crystal & symmetry & theory & net moment [μB/atom] \\
\hline
Cu2CdSnO4 & No. 5 & rev-vdW-DF2 & 0.00 \\